{"compound": "ZnBiO2I", "space_group": "I4mm", "method": "SOGGA11", "remark": "doubtful: it relaxed to a cell whose proportions differ from the given one's by over 8%", "softest optical mode frequency at q = 0 (negative if unstable) [1/cm]": 63.59}
{"compound": "MAX-phase Nb2GaC", "system": "(11-20) plane strained biaxially by +2.4%, remaining dimensions unchanged", "method": "PBEsol", "density of states within about 0.2 eV of the Fermi energy [states/eV per atom]": 0.453, "strain energy [meV atom⁻¹]": 21.53, "average in-plane stress (σxx + σyy)/2 (tensile > 0) [GPa]": 9.529}
{"compound": "NaGeP", "space_group": "R3m, No. 160", "method": "PBEsol", "formation energy per atom [eV per atom]": -0.30}
{"compound": "RbNaHgF6", "space_group": "P312", "method": "r2SCAN+SOC", "remark": "doubtful: a missing or small moment may come from starting with too little spin, or none", "formation energy per atom [eV per atom]": -1.90}
{"compound": "Ag2CdSiS2Se2", "space_group": "Fmm2, No. 42", "method": "PET-OMat-S (machine-learned potential)", "softest optical mode frequency at q = 0 (negative if unstable) [1/cm]": 32.39}
{"compound": "LiFe2IO6", "space_group": "R3, No. 146", "system": "in the LiNi2IO6 lattice", "method": "PBEsol", "largest single-site spin moment (m_max) [μ_B]": 3.410}
{"compound": "TiSi3C4", "space_group": "R3m, No. 160", "method": "PET-MAD-S 1.6 (machine-learned potential)", "single-crystal elastic constant C44 [GPa]": 86.05, "polycrystalline Poisson's ratio ν (Hill average)": 0.233}
{"compound": "V2MoCr", "space_group": "Fm-3m, No. 225", "system": "ε_[110] = -0.75%, uniaxial", "method": "PBEsol", "volume [Å3/atom]": 13.0}
{"compound": "KRb2Nb3O9", "space_group": "P3m1, No. 156", "method": "v2-sregTM", "computed band gap [eV]": 2.64}
{"compound": "CaTi2Ga4", "space_group": "I4/mmm, No. 139", "method": "PET-OMAD-S (machine-learned potential)", "volume [Å3/atom]": 17.2}
{"compound": "MgYAu2Hg2", "space_group": "P-3m1, No. 164", "method": "PET-OMAD-S (machine-learned potential)", "bulk modulus [GPa]": 85}
{"compound": "NiAl4Ga", "space_group": "P4/mmm, No. 123", "system": "in the NiAl4Si lattice", "method": "PBEsol+DMFT", "max. long-lived d moment (PM state) [μ_B]": 0.000, "maximum instantaneous local moment of a d shell [μ_B]": 0.944, "mass enhancement m*/m": 1.021}